Calculated properties

Compound, Symmetry, Case, Theory, Calculated VBM–CBM gap [eV], observed
W2IrPt, Cmmm, -, LDA, 0.0, -
IrAg2CuAl4, P3m1, "+1.6% uniaxial strain along [11-20], other dimensions held", HSE06, 0.0, -
B5P2AsBi2, C2, -, GW (G₀W₀@r2SCAN), 1.5, -
double perovskite MgLa2GeO6, -, "ε_[11-20] = +2%, uniaxial", PBEsol+D3(BJ), 3.9, -
Ba3SrLi3AgAs4, Cm, -, RS-DDH+SOC, 1.2, -
PTaO4, Amm2, -, HSE06, 2.8, -
NaPbTeF, P4/nmm, at 6 GPa, HSE12s, 1.7, -
InBAl3Sb5, Imm2, -, HSE06, 0.6, -
ZnCd3S3Se, P3m1, at 1 GPa, DSH, 2.3, -
SrCuBr4, I4/mcm, -, HSE06, 1.5, -
W4Nb3, R-3m, on the lattice of Ta4Nb3, r2SCAN, 0.0, -
α-rhombohedral B, -, "ε_[11-20] = +0.75%, uniaxial", HSE06, 2.2, "unstrained B (β-rhombohedral, R-3m): band gap 1.45 eV (indirect interband, 10B enriched, extrapolated to 0 K)"